{"compound": "Al2Ga3N5", "space_group": "Imm2", "method": "r2SCAN meta-GGA", "bulk modulus [GPa]": 203}
{"compound": "Zn₃Ta", "space_group": "P6̄m2", "method": "DFT (PBEsol)", "bulk modulus [GPa]": 122}
{"compound": "Al₅PtRu₄", "space_group": "P4/mmm", "method": "PET-OMat-S (machine-learned potential)", "bulk modulus [GPa]": 193}
{"compound": "MoZn₃N₄", "space_group": "I4̄2m", "method": "PET-OMat-S (machine-learned potential)", "bulk modulus [GPa]": 136}
{"compound": "VTaC", "space_group": "P31m", "method": "DFT (PBEsol)", "bulk modulus [GPa]": 271}
{"compound": "ordered PbCdS₁.₅Te₀.₅", "space_group": "Cm", "method": "DFT (PBEsol)", "bulk modulus [GPa]": 54}
{"compound": "HgRu₃SiGe", "space_group": "I4/mmm", "method": "HSE06 hybrid DFT", "bulk modulus [GPa]": 218}
{"compound": "4H-silicon carbide", "space_group": "P6₃mc", "method": "DFT (PBEsol)", "bulk modulus [GPa]": 223, "lab value": "bulk modulus = 220 GPa (4H, 300 K)"}